Formula	Space group	Case	Theory	Result	experimental value
silver tantalate	R-3c, #167	-	r2SCAN+U	magnetic moment 0.00 Bohr magnetons per atom	-
Na4MgAl2GeO8	Pc, #7	(010) surface plane	DFT-r2SCAN	γ_surf 0.76 J m-2	-
lanthanum fluoride	Pnma, #62	-	DFT-r2SCAN	modulus of rigidity (G) 43 GPa; Young modulus 112 GPa	LaF3 (P-3c1): shear modulus 46 GPa, Young's modulus 120 GPa
PrRuGe	P4/nmm	face: (0 0 1)	DFT-r2SCAN	relative area of the {001} form in the equilibrium morphology 49 %	-